First-principles data

r2SCAN+rVV10 predicts that Bi$_{2}$PdNiSr (P2$_{1}$/m, no. 11) (remark: with spin-orbit coupling) has an E$_{compound}$ − E$_{competing}$ phases of 67 meV atom⁻¹.

r2SCAN+rVV10 gives SbTe$_{2}$Se$_{6}$ (C2/m, no. 12) (remark: with spin-orbit coupling) an E$_{compound}$ − E$_{competing}$ phases of 42 meV atom⁻¹.

r²SCAN gives SnZrSe$_{4}$ (P$\bar{3}$m1, no. 164) an E$_{compound}$ − E$_{competing}$ phases of 0 meV atom⁻¹.

r²SCAN gives Au2HfIn (Fm-3m) (remark: with spin-orbit coupling) an E$_{compound}$ − E$_{competing}$ phases of 79 meV atom⁻¹.